First-principles data

According to B2GP-PLYP-D3(BJ)//ωB97X-D3(BJ), the gas-phase dissociation ZnEt2(NHMe2) → ZnEt2 + HNMe2 (remark: not checked against measurements) has a bond dissociation energy at 0 K of 0.45 eV.

At the PBE0-D3(BJ)//ωB97X-D3(BJ) level, the reaction CBr2I(g) → CBr2(g) + I(g) (remark: not checked against measurements) shows a bond dissociation energy at 0 K of 1.94 eV.

According to r2SCAN-D4//ωB97X-D3(BJ), the reaction CHFCl(g) → CFCl(g) + H(g) (remark: not checked against measurements) has a bond dissociation energy at 0 K of 3.40 eV.

At the CCSD(T)//ωB97X-D3(BJ) level, NH2OH → NH2 + OH (gas phase) (parent molecule: hydroxylamine) (remark: not checked against measurements) shows a bond dissociation energy at 0 K of 2.62 eV.

According to r2SCAN-D4//ωB97X-D3(BJ), the gas-phase dissociation Mo(PhEt) → Mo + PhEt (PhEt: ethylbenzene) (remark: not checked against measurements) has a bond dissociation energy at 0 K of 0.73 eV.

According to B2GP-PLYP-D3(BJ)//ωB97X-D3(BJ), the gas-phase dissociation PEt2 → PEt + C2H5 (remark: not checked against measurements) has a bond dissociation energy at 0 K of 2.71 eV.

At the ωB97M-V//ωB97X-D3(BJ) level, the reaction YCl2I(g) → YCl2(g) + I(g) (remark: not checked against measurements) shows a bond dissociation energy at 0 K of 3.81 eV.

At the PBE0-D3(BJ)//ωB97X-D3(BJ) level, the gas-phase dissociation APTES → CH3CH2OSi(O)(OCH2CH3)CH2CH2CH2NH2 + C2H5 (parent molecule: (3-aminopropyl)triethoxysilane) (remark: not checked against measurements) shows a bond dissociation energy at 0 K of 3.65 eV.

According to ωB97M-V//ωB97X-D3(BJ), the gas-phase dissociation IrCp(CO)(NCMe) → IrCp(CO) + MeCN (NCMe: acetonitrile) (remark: not checked against measurements; a ground state's spin is unsure) has a bond dissociation energy at 0 K of 1.58 eV.

At the CCSD(T)//ωB97X-D3(BJ) level, the reaction TeF3(g) → TeF2(g) + F(g) (remark: not checked against measurements) shows a bond dissociation energy at 0 K of 3.23 eV.

At the CCSD(T)//ωB97X-D3(BJ) level, the reaction SrBr2(g) → SrBr(g) + Br(g) (remark: not checked against measurements) shows a bond dissociation energy at 0 K of 4.28 eV.

At the r2SCAN-D4//ωB97X-D3(BJ) level, the gas-phase dissociation MoCp2Me → MoCpMe + Cp (remark: not checked against measurements) shows a bond dissociation energy at 0 K of 3.98 eV.

According to ωB97M-V//ωB97X-D3(BJ), CH2FCF3 → CF3 + CH2F (gas phase) (parent molecule: 1,1,1,2-tetrafluoroethane) (remark: not checked against measurements) has a bond dissociation energy at 0 K of 4.20 eV.

According to B2GP-PLYP-D3(BJ)//ωB97X-D3(BJ), the reaction ClO3F(g) → ClO2F(g) + O(g) (remark: not checked against measurements) has a bond dissociation energy at 0 K of 1.99 eV.

At the CCSD(T)//ωB97X-D3(BJ) level, V(NH2)4 → V(NH2)3 + NH2 (gas phase) (remark: not checked against measurements; some of this molecule's thresholds have a large triples correction) shows a bond dissociation energy at 0 K of 3.46 eV.

At the B2GP-PLYP-D3(BJ)//ωB97X-D3(BJ) level, the gas-phase dissociation CF3SO3H → CF2SO2OH + F (parent molecule: trifluoromethanesulfonic acid) (remark: not checked against measurements) shows a bond dissociation energy at 0 K of 5.12 eV.

At the r2SCAN-D4//ωB97X-D3(BJ) level, the reaction WH2F2(g) → WHF2(g) + H(g) (remark: not checked against measurements; a ground state's spin is unsure) shows a bond dissociation energy at 0 K of 3.00 eV.

At the B2GP-PLYP-D3(BJ)//ωB97X-D3(BJ) level, the dissociation of gaseous In(PH3) into In and PH3 (remark: not checked against measurements) shows a bond dissociation energy at 0 K of 0.14 eV.

At the ωB97M-V//ωB97X-D3(BJ) level, the reaction LaCl3(AsH3)(g) → LaCl2(AsH3)(g) + Cl(g) (remark: not checked against measurements) shows a bond dissociation energy at 0 K of 5.58 eV.

According to CCSD(T)//ωB97X-D3(BJ), the gas-phase dissociation Al(OH) → Al + OH (remark: not checked against measurements) has a bond dissociation energy at 0 K of 5.62 eV.

At the r2SCAN-D4//ωB97X-D3(BJ) level, the reaction InH2(g) → InH(g) + H(g) (remark: not checked against measurements) shows a bond dissociation energy at 0 K of 1.56 eV.

According to r2SCAN-D4//ωB97X-D3(BJ), the gas-phase dissociation SiMeBr → SiMe + Br (remark: not checked against measurements) has a bond dissociation energy at 0 K of 3.86 eV.

At the B2GP-PLYP-D3(BJ)//ωB97X-D3(BJ) level, the gas-phase dissociation ZrCp(NMe2) → Zr(NMe2) + Cp (remark: not checked against measurements; a ground state's spin is unsure) shows a bond dissociation energy at 0 K of 4.57 eV.

According to ωB97M-V//ωB97X-D3(BJ), the gas-phase dissociation Se(SiMe3)Cl → SeCl + SiMe3 (remark: not checked against measurements) has a bond dissociation energy at 0 K of 3.41 eV.

At the B2GP-PLYP-D3(BJ)//ωB97X-D3(BJ) level, the reaction GaFBr2(g) → GaBr2(g) + F(g) (remark: not checked against measurements) shows a bond dissociation energy at 0 K of 5.10 eV.

According to ωB97M-V//ωB97X-D3(BJ), Ir(C2H4)(CO) → Ir(CO) + C2H4 (gas phase) (remark: not checked against measurements) has a bond dissociation energy at 0 K of 1.67 eV.

At the PBE0-D3(BJ)//ωB97X-D3(BJ) level, the gas-phase dissociation tBuNH2 → CH3C(CH2)(CH3)NH2 + H (parent molecule: tert-butylamine) (remark: not checked against measurements) shows a bond dissociation energy at 0 K of 4.15 eV.

According to B2GP-PLYP-D3(BJ)//ωB97X-D3(BJ), the gas-phase dissociation Al(NMe2)3 → Al(NMe2)2 + NMe2 (remark: not checked against measurements) has a bond dissociation energy at 0 K of 3.97 eV.

According to PBE0-D3(BJ)//ωB97X-D3(BJ), the gas-phase dissociation In(C5Me5)Me2 → In(C5Me5)Me + CH3 (remark: not checked against measurements) has a bond dissociation energy at 0 K of 2.35 eV.

According to PBE0-D3(BJ)//ωB97X-D3(BJ), the gas-phase dissociation Ru(EtCp) → Ru + EtCp (remark: not checked against measurements; an atom's spin-orbit lowering may be too small) has a bond dissociation energy at 0 K of 3.04 eV.

At the B2GP-PLYP-D3(BJ)//ωB97X-D3(BJ) level, the gas-phase dissociation ZrCp2 → ZrCp + Cp (remark: not checked against measurements; a ground state's spin is unsure) shows a bond dissociation energy at 0 K of 5.11 eV.

At the ωB97M-V//ωB97X-D3(BJ) level, the gas-phase dissociation PtMe(cod) → PtMe + cod (cod: 1,5-cyclooctadiene) (remark: not checked against measurements) shows a bond dissociation energy at 0 K of 2.03 eV.